Simulation summary

TASK predicts that a C dangling bond (three Si back bonds) near the interface of SiO₂ with the polar faces of 4H-SiC (distance from interface 2 0.9 Å, within 4H-SiC, (0001̄) C-face in contact with SiO₂) (remark: one site in one model; the same calculation in HSE06 failed its lab check) has a thermodynamic transition level ε(0/-1) relative to the 4H-SiC valence band maximum of 1.53 eV.